Calculated properties

Task: estimate the r²SCAN result for the (110) face of ScRh3B [No. 221].
Answer: WF 4.23 eV

Task: estimate the r²SCAN result for the (011) face of YAlSi [No. 63].
Answer: WF 3.86 eV

Task: estimate the RPBE result for the (311) surface of Pd3Se4 [Fd-3m].
Answer: WF 5.19 eV

Q: What does GGA-PBEsol give for the (310) surface of antiperovskite Cr3GaN [Pm-3m] (no spin)?
A: The WF is 4.50 eV.

Task: estimate the r²SCAN result for the (112) surface of YPdAl [Pnma].
Answer: WF 3.80 eV

Q: What does r²SCAN give for the (11-20) surface of MgTi2Ir3 [P-3m1]?
A: The WF is 4.55 eV.

Task: estimate the r²SCAN result for the (110) face of Zn2Ni3SnO8 [No. 12].
Answer: WF 4.25 eV

Task: estimate the r²SCAN result for the (001) surface of KNi2Ge2 [I4/mmm] (no spin).
Answer: WF 1.32 eV